Computed values

With r2SCAN, we obtain for a neutral O vacancy (next to 1 Cu and 3 Ga) in CuGa4AlO8 (space group F-43m) (28-atom cell) a DOS near E_F (about ±0.4 eV) of 0.031 states/eV per atom. Calculations on tetragonal GaIn4As4N (space group #87) with SCAN+rVV10 yield a DOS near E_F (about ±0.4 eV) of 0.378 states/eV per atom. With HSE06, we obtain for a (10-10) film of ZrNi2Si (about 10 Å thick (on the ordered crystal's own axes), with Pd for the outermost Ni) a DOS near E_F (about ±0.2 eV) of 0.491 states/eV per atom. Calculations on the (010) facet of monoclinic ordered In0.4Al0.6P0.8Sb0.2 (space group #8) (thickness t = 4.1 Å) with HISS yield a calculated min. direct gap of 2.912 eV. Calculations on rhombohedral ordered Ga0.75Al0.25P0.75Sb0.25 (space group #160) with PBEsol (remark: without LO-TO splitting) yield an ω_max(Γ) of 426 1/cm. Calculations on rhombohedral AlGa2Ni4Y (space group #166) with LDA yield a DOS near E_F (about ±0.2 eV) of 0.483 states/eV per atom. Calculations on the neutral V_Sc defect in hexagonal Zn2Sc (space group #194) (36-site supercell, μ_Zn at the Zn-rich limit) with LDA (remark: doubtful: it includes the strain energy of another functional's geometry) yield a formation energy E_f of 1.38 eV. With r2SCAN, we obtain for a film, in (001) orientation, of Sn2CuLi2 (thickness ≈ 10 Å, In substituted for the outermost Li) a WF of 4.36 eV. With HISS, we obtain for monoclinic Ag2Te2Se (space group #12) a calculated band gap of 0.00 eV. Calculations on a (100) film of Mo2RuNi (about 8 Å thick ({110} on the underlying tetragonal axes)) with BEEF-vdW yield a WF of 4.62 eV. With HSE06, we obtain for the (11-20) surface of Na5HCl4 (space group R-3m) (5.8 Å film) a calculated band gap of 3.92 eV. Calculations on the I_S defect (site 3 of 8) in trigonal Sn3NbS8 (space group #156) (1 out of 24) with BEEF-vdW (remark: doubtful: the cells may differ in a second way, such as a distortion that only some of them made, so their differences needn't come from the stated change) yield an energy of substitution of 0.61 eV. With r2SCAN+D3(BJ), we obtain for a freestanding sheet of orthorhombic silicon monotelluride (space group #36) (2L) a CBM depth below vacuum of 3.87 eV. With HSE06, we obtain for hexagonal Fe5Mn (space group #191) a calculated band gap of 0.00 eV. With TM, we obtain for tetragonal VNbY2Se8 (space group #82) (remark: doubtful: the cell and its end members may not have kept one structure) a ΔH_mix relative to YVSe4 (I41/a) and YNbSe4 (I41/a) of 2.736 meV/atom. Calculations on the Hf_Sr defect in rhombohedral GaZnPdSr (space group #160) (1 out of 8) with r2SCAN+rVV10 yield an energy of substitution of 1.74 eV. Calculations on tetragonal magnesium silicide (space group #129) with mBEEF yield a DOS near E_F (about ±0.2 eV) of 0.246 states/eV per atom. With HSE06, we obtain for orthorhombic MnIn2TeO8 (space group #65) a calculated width of the largest electronic gap close to E_F of 2.222 eV, a calculated E_LUMO − E_HOMO of 2.222 eV and a highest spin moment of any atom of 2.770 μ_B. Calculations on the (11-20) facet of hexagonal In3Ag (space group #187) (thickness t = 6.5 Å) with PBEsol (remark: doubtful) yield a DOS near E_F (about ±0.2 eV) of 0.394 states/eV per atom. Calculations on the In_Zn defect in trigonal ZnCuHf (space group #157) (1 out of 9) with r2SCAN+D3(BJ)-ATM yield a DOS near E_F (about ±0.4 eV) of 0.512 states/eV per atom. With PBEsol, we obtain for the neutral V_Sr defect in orthorhombic SnHgSr (space group #36) (relative to the pure elements, supercell of 24 atoms) a formation energy E_f of 2.49 eV. Calculations on monoclinic ordered MoS0.75Te1.25 (space group #8) with rev-vdW-DF2 yield an enthalpy of formation of -0.47 eV per atom. Calculations on the (11-20) facet of trigonal ordered Ga0.75Al0.25P0.5Sb0.5 (space group #156) (thickness t = 4.1 Å) with PBEsol yield a surface formation energy of 0.45 J/m². Calculations on the Sc_Al defect (site 1 of 7) in monoclinic Al7GaN7As (space group #6) (1 out of 14) with HSE06 yield a calculated width of the largest electronic gap close to E_F of 0.673 eV and a calculated E_LUMO − E_HOMO of 0.673 eV.